KV4O8 (I4/m), (110) face, outermost layer half a layer of K, subsurface O | r2SCAN meta-GGA | average surface stress (f_xx + f_yy)/2 (positive in tension) 0.9 N/m
Ru2Ge3 (Pbcn), Al on Ge's site, site 8d at 0.17 0.07 0.59, in the growth that favours it most | r2SCAN with HSE06 band edges | formation energy (E_F = E_g/2) -0.08 eV
ordered CdTe0.75Se0.25 (P-43m), selenium-on-cadmium antisite | r2SCAN+rVV10 with HSE06 band edges | emission bandwidth at 300 K for hole capture by a center of charge -2 0.36 eV
NaOH (P21/m), (110) face, outermost layer H, subsurface NaO, from the bulk band edges | HSE06 hybrid DFT | ionization potential (IP) 4.84 eV
Cu3MgFe2O8 (R-3m), neutral magnesium-site vacancy, μ_Mg at the Mg-rich limit | r2SCAN+U | unrelaxed defect formation energy 7.81 eV | change in total magnetization -2 μ_B
Ge2VI6 (C2/m) | HSE06 hybrid DFT | calculated monolayer band gap 2.80 eV
Gd3BiO7 (P-1) | r2SCAN meta-GGA | calculated lowest direct bandgap 1.93 eV | calculated energy gap including spin-orbit interaction 1.88 eV
LaIr2Zn2 (P4/mmm), neutral iridium-site vacancy, μ_Ir at the Ir-rich limit | r2SCAN meta-GGA | unrelaxed defect formation energy 1.66 eV | change in total magnetization 0.0 μ_B
PtVTe5 (Cmcm) | r2SCAN+rVV10 | DOS(E_F) (with SOC) 0.38 per eV per atom
HfZrO4 (Pc), Mg on Hf's site next to Si on Hf's site, an ordered alloy | HSE06 hybrid DFT | binding energy E_b for E_F = E_v + E_g/2 (positive means attraction) 0.62 eV
Cu2GaAlSe2S2 (C2), Ga vacancy, in the growth that favours it most | r2SCAN with HSE06 band edges (remark: further charges may be stable) | formation energy (E_F = E_g/2) 1.76 eV
Zn2Si2As3P (C2), neutral zinc-site vacancy, μ_Zn at the Zn-rich limit | r2SCAN meta-GGA | E_f 2.76 eV
La2HfSe5 (Pnma), (011) face, outermost layer La, subsurface Se, from the bulk band edges | HSE06 hybrid DFT | CBM depth below vacuum 3.12 eV
BaIrZnGa2 (P4/mmm), (101) surface, ending in half a plane of ZnGa over BaIrGa | r2SCAN meta-GGA | displacement of surface zinc atoms away from the middle of the slab -0.58 Å | displacement of surface gallium atoms away from the middle of the slab -0.41 Å
beta-Ga2O3 (C2/m), carbon-on-oxygen substitution next to a tin-on-gallium substitution | HSE06 hybrid DFT (remark: shallow levels aren't counted) | lowest stable q -1 e
ordered Hg0.5Zn0.5S (P-4m2), (112) face, outermost layer S, subsurface HgZn | r2SCAN meta-GGA | E_surf 0.36 J/m2